Calculated properties

crystal  system  functional  shortest H–N distance between the molecule and an inhibitor (H in the molecule, N in the inhibitor) [Å]  z-position of the precursor Ru relative to the top heavy atom of the undisturbed layer [Å]  net Bader charge of the adsorbed molecule [e]
clean (0001) surface of ruthenium  tricarbonyl(trimethylenemethane)ruthenium adsorbed on a full inhibitor layer of imidazole (bound by imidazole → C3H3N2* + ½ H2; 4.4 per nm²), lateral cell area: 1.57 nm²  r2SCAN+rVV10  2.53  2.2  -0.01